Calculated properties

With DFT-PBEsol, we obtain for trigonal CaZn₂S₂Te (space group P3m1, trigonal) a lowest ω_opt(Γ) (< 0 if imaginary) of 37.69 cm^-1.